Calculated properties

KAg2YCl6 (space group R-3) was studied in optB86b-vdW (remark: doubtful: it includes the strain energy of another functional's geometry), where its energy of formation equals -1.65 eV/atom.

Within WC, NiAu3 (space group P63/mmc) is found to have an energy of formation of 0.10 eV/atom.